Q: What does PBEsol give for monoclinic CrTi₂HfC₂N₂ (space group Cm, no. 8) (2 + 2 superlattice)?
A: The mean interatomic distance between nitrogen and its 6 nearest neighbouring atoms is 2.154 Å and the mean interatomic distance between carbon and its 6 nearest neighbouring atoms is 2.148 Å.